First-principles data

Compound, Symmetry, Case, Theory, Remark, Result
gas-phase dissociative ionization e⁻ + La(NH2)(OiPr)2 → La(NH2)(OiPr) + OiPr⁺ (rearranged) + 2 e⁻, -, -, r²SCAN-D4//ωB97X-D3(BJ), not checked against measurements, 0 K thermochemical threshold energy 10.19 eV
amorphous InGaZnO₄ surface with 6.9 OH groups per nm², -, "band of the bend of OH bonded to Ga and In (the higher in wavenumber of 2 such; one mode per cell) at the reacting site before the step O-H* + Si2Cl6 → O-Si(SiCl3)Cl2* + HCl (SiCl3 = trichlorosilyl), 1.2 nm² surface cell", GGA-PBEsol, "not checked against measurements; one small patch, and a learned potential made the glass; rough, from few k-points", "infrared intensity per cell, sum of the two in-plane polarizations 130 km/mol"
wurtzite Al₀.₇₅Y₀.₂₅N(0001) capacitor with short-circuited Mo(110) electrodes, -, "8 cation planes, ordered alloy with the minority cation along zigzag chains, strained bcc Mo electrodes (film lattice), single ferroelectric domain", LDA on r²SCAN+rVV10 geometries, the same calculation in r2SCAN+rVV10 missed its lab check; the electrode is strained by up to 5.1%; an interface reacted; includes any change in the interface's bonding, Φn(P away from electrode) − Φn(P toward electrode) -0.67 eV
IrSi, Pnma, "Sn on Ir's site, rich limits set by the pure elements or spontaneous vacancies, ignoring other compounds", RPBE on r²SCAN geometries, not checked against measurements, "defect formation energy of dissolved Sn, Ir-rich chemical potentials, bulk Sn reference 2.12 eV; defect formation energy of dissolved Sn, Si-rich chemical potentials, bulk Sn reference 0.79 eV"